Simulation summary

α-alumina, v_Al-Hf_Al complex, lowest-energy configuration for each charge state
functional: DD-r2SCAN
remark: the supercell may bias an open shell's anisotropy; not checked against measurements
slope of the formation energy with tensile biaxial strain in the (001) plane (charge 0): -240 meV/%
slope of the formation energy with tensile strain under uniaxial stress along [100] (charge 0, minimum over orientations): -123 meV/%
slope of the formation energy with tensile strain under uniaxial stress along [100] (charge 0, maximum over orientations): -26 meV/%

SiHI₂ adsorbate on the Si-terminated (011) surface of IrSi (axis setting b < a < c) precovered with 8.9 Cl atoms per nm², supercell area of 1.57 nm²
functional: rev-vdW-DF2
shortest bond from adsorbate Si to surface Ir: 2.32 Å
shortest bond from adsorbate H to surface Ir: 1.64 Å
shortest bond from adsorbate I to surface Ir: 2.69 Å
longest I-Si bond length within the adsorbate: 2.75 Å
Si-H bond length within the adsorbate: 1.85 Å

gas-phase abstraction Al(CH3CH(CH3)O)(CH3)2 + Br → Al(CH3CH(CH3)O)(CH2)(CH3) + HBr
functional: transition-state theory with Eckart tunneling on ωB97M-V//ωB97X-D3(BJ)
remark: the pair may be trapped as a complex
log10 of the rate constant in cm³ molecule⁻¹ s⁻¹ (100 °C, high-pressure limit): -18.1
log10 of the rate constant in cm³ molecule⁻¹ s⁻¹ (200 °C, high-pressure limit): -16.8
log10 of the rate constant in cm³ molecule⁻¹ s⁻¹ (300 °C, high-pressure limit): -15.9
log10 of the rate constant in cm³ molecule⁻¹ s⁻¹ (400 °C, high-pressure limit): -15.2

Ir in place of one Si atom 1.6 Å below the Ni/Si-terminated NiSi(010) surface, axes b < a < c
functional: RPBE on rescaled rev-vdW-DF2 geometries
remark: the same calculation in rev-vdW-DF2 missed its lab check on pure metals; a host atom moved far off its site; metastable, as a structure with a displaced host atom lies lower
substitution energy (Ir taken from solid Ir, Si returned to solid Si): 0.66 eV
segregation energy (from the like site 5.0 Å deep, negative if this site is favored): -1.53 eV

RuCl₂(CO)₃* → RuCl₂(CO)₂* + CO* over CsCl-type RuSi(110) terminated by Ru and Si, Si precoverage 14.4 nm⁻², supercell area of 0.97 nm²
functional: rev-vdW-DF2
remark: this method missed its lab check on clean surfaces' barriers; the barrier may be too high, as the path starts above the reactants' lowest state; only an estimate, as no saddle converged
energy of the transition state relative to the gas-phase reactant: -1.39 eV
energy of the transition state less that on the clean surface, both relative to the gas: 1.26 eV

non-crystalline In-Ga oxide of metal composition In:Ga = 3:1, In atom (bonded to 5 O at 2.06 to 2.16 Å) (the lower in coupling of 2 such), undefected host, quenched structure no. 7
functional: LAK on r2SCAN geometries
remark: such values missed their lab check, which had only other elements; a learned potential made the glass
quadrupole coupling C_Q of ¹¹⁵In: 178 MHz

Cl₂ on hydroxylated β-Ga₂O₃(010) with 5.8 nm⁻² terminal and 5.8 nm⁻² bridging OH, undissociated, 0.73 molecules/nm²
functional: ωB97M-V//r2SCAN+rVV10
remark: not checked against measurements
adsorption energy (negative if bound): -0.17 eV

aminated monoclinic HfO₂(001) with 3.8 bridging NH₂ and 3.8 bridging OH per nm², band of the O-H stretch of hydrogen-bonded OH bonded to two Hf and Mo (one mode per cell) at the reacting site after the step N-H* + MoO2Cl2 → N-MoO2Cl* + HCl, 1.1 nm² surface cell
functional: DFT (PBEsol)
remark: not checked against measurements; the product may have lower forms; rough, from few k-points
infrared intensity (per cell, summed over both in-plane directions): 360 km/mol

Mo(110), with half a layer of O in threefold hollows (2×1), one impact of a neutral 50 eV Ar atom, incident at 55° from the normal, on a line that passes 1.28 Å from O 1.1 Å above the top and 1.56 Å from Mo at the top, slab at 0 K
functional: PBEsol on r2SCAN geometries
remark: not checked against measurements; one trajectory, not a mean
lasting energy change (of the relaxed slab and whatever left it, at rest, over the untouched slab and the free projectile): 2.20 eV

monoclinic zirconia, Y_Zr-La_Zr complex, charge 0, atom: O with 1 O at 1.50 Å, 2 Zr at 2.13 to 2.82 Å, 1 Y at 2.20 Å and 1 La at 2.57 Å, 2.2 Å from the defect
functional: r2SCAN meta-GGA
Bader charge of O (ground state): -0.74 e
change in the Bader charge of O (from the perfect crystal): 0.56 e

Si on Ti's site in a stack of amorphous Al2O3 between TiN(001) electrodes with 5.2 more O per nm², 1.0 Å from the electrode's outer plane at interface 1, at a site bonded to 5 N + 1 O, 8.6×10¹³ per cm²
functional: DFT (PBEsol)
remark: one site in one model; the defect moves or rebonds away from this site
Bader charge of the Si atom: 3.10 e

SiH2Cl2 adsorbed on AlN(10-10), with one OH on each top Al and one H on each top N, coverage 1.08 per nm², intact
functional: r2SCAN+rVV10
remark: not checked against measurements; the surface is metastable, as it has a lower form
adsorption energy (negative if bound): -0.62 eV

subsurface interstitial O under the Ni-terminated δ-Ni2Si(100) surface, axes b < a < c, 1.9 O atoms/nm², most stable site 2.15 to 4.3 Å deep
functional: BEEF-vdW on rescaled rev-vdW-DF2 geometries
remark: the same calculation in rev-vdW-DF2 missed its lab check on pure metals
energy relative to O on the surface: 2.83 eV

aqueous oxidation of the Si-Si bond of Si(OH)3-SiH2PH2 (a cluster model of phosphorus-doped silicon) by peracetic acid, 1 M etchant, +3 explicit H2O, multi-step oxidation
functional: LC-ωPBE-D3(BJ)/SMD//B3LYP-D4
remark: this method missed its lab check
Gibbs energy of the reactant complex relative to the separated reactants (25 °C): 16.2 kJ/mol
Gibbs energy of the first transition state relative to the separated reactants (Si-O forms and H transfer, 25 °C): 76.6 kJ/mol
Gibbs energy of the first intermediate relative to the separated reactants (adduct, 25 °C): 68.1 kJ/mol
Gibbs energy of the second intermediate relative to the separated reactants (adduct, 25 °C): 49.3 kJ/mol
Gibbs energy of the third transition state relative to the separated reactants (Si-O forms, Si-Si breaks, O-O breaks and H transfer, 25 °C): 89.3 kJ/mol
Gibbs energy of the product complex relative to the separated reactants (25 °C): -527.9 kJ/mol

zirconium disilicide (ZrSi₂) (Cmcm, #63), cleavage fracture on (101) planes, C49 structure, axes c < a < b, cut through an atomic plane whose atoms are split between the two faces, Si outermost on one face and Zr and Si on the other
functional: RPBE on rescaled r2SCAN geometries
remark: not checked against measurements; may depend on the slab's thickness
relaxed work of separation (both faces together, in the 1×1 cell): 2.86 J/m²

short-circuited Pt(001)/BaTiO₃(001)/Pt(001) capacitor with a tetragonal P4mm film, 17 cation planes thick, ending in TiO2, fcc Pt strained to fit the film, abrupt single-domain model, with Nb in place of all the outermost cations at its top interface, polarized toward the top interface, reached by spontaneous reversal from the opposite polarity
functional: TASK on r2SCAN+rVV10 geometries
remark: the same calculation in HSE06 missed its lab check
electron barrier (interface that the polarization points away from): 0.58 eV
electron barrier (interface that the polarization points toward): 0.87 eV
hole barrier (interface that the polarization points away from): 2.05 eV
hole barrier (interface that the polarization points toward): 1.75 eV